First-principles data

compound; case; theory; remark; most stable charge state for EF at the valence band maximum of monolayer WSe2 [e]; net charge of the most stable defect state when the Fermi level is aligned with the CBM of the WSe2 monolayer [e]
Se vacancy with added H near the interface of amorphous HfO2 on monolayer WSe2; 1.6 Å from interface 1 in monolayer WSe2; r²SCAN+rVV10; "one site in one model; shallow levels aren't counted; the passivant doesn't stay bonded at the defect; its depth differs with its charge"; 1; -1